Calculated properties

compound & case & functional & remark & ¹⁴N Fermi contact hyperfine constant [MHz] & ¹⁴N anisotropic hyperfine constant b (A∥ = a + 2b) [MHz] \\
\hline
AlN & Sr-for-Al substitution, charge 0, spin 1/2, about Cs symmetry, nucleus: N with 3 Al at 1.90 to 1.93 Å and 1 Sr at 2.28 Å, with the most spin & r2SCAN on HSE06 geometries & in a test radical the isotropic part was over 25% off the all-electron value & 43.3 & 33.8 \\